DFT results

orthorhombic Cs$_{2}$CaClI$_{3}$ (space group Immm, orthorhombic), (010) surface, 12.1 Å thick film by HSE06 => E$_{vac}$ − E$_{VBM}$ 6.25 eV
monoclinic Mo$_{2}$STe$_{3}$ (space group C2/m, monoclinic), ultrathin sheet, 1-layer by HISS+SOC (remark: doubtful) => E$_{vac}$ − E$_{VBM}$ 5.58 eV
GaBiTe2 (space group R-3m), (10-10) surface, 5.1 Å film by HSE06 => E$_{vac}$ − E$_{VBM}$ 4.54 eV
rhombohedral MnHfF$_{6}$ (space group R$\bar{3}$, rhombohedral), (10$\bar{1}$0) surface, 8.3 Å thick film by PBEsol => E$_{vac}$ − E$_{VBM}$ 6.03 eV
tetragonal In$_{2}$AlPSb$_{2}$ (space group I$\bar{4}$m2, tetragonal), (100) surface, 8.8 Å thick film by r2SCAN => E$_{vac}$ − E$_{VBM}$ 4.92 eV
orthorhombic CsCNSe (space group Pnma, orthorhombic), (010) surface, 15.9 Å thick film by rSCAN => E$_{vac}$ − E$_{VBM}$ 5.35 eV
Ca2AuN (space group Cmcm), (110) surface, 3.4 Å film by r2SCAN => E$_{vac}$ − E$_{VBM}$ 2.65 eV
tetragonal Rb$_{2}$SrSnTe$_{4}$ (space group I$\bar{4}$2m, tetragonal), (100) surface, 13.0 Å thick film by TPSS => E$_{vac}$ − E$_{VBM}$ 5.30 eV
WC-type ZrSe, (11$\bar{2}$0) surface, 21.2 Å thick film by MS-PBEl => E$_{vac}$ − E$_{VBM}$ 3.18 eV
orthorhombic Rb$_{2}$Ni$_{3}$S$_{4}$ (space group Fmmm, orthorhombic), (110) surface, 5.0 Å thick film by r2SCAN+rVV10 => E$_{vac}$ − E$_{VBM}$ 3.05 eV
rhombohedral CaLa$_{2}$ZrO$_{6}$ (space group R$\bar{3}$, rhombohedral), (10$\bar{1}$0) surface, 3.4 Å thick film by PBEsol => E$_{vac}$ − E$_{VBM}$ 4.61 eV
RbHgBr3 (space group C2/m), (001) surface, 10.2 Å film by HSE06 => E$_{vac}$ − E$_{VBM}$ 7.17 eV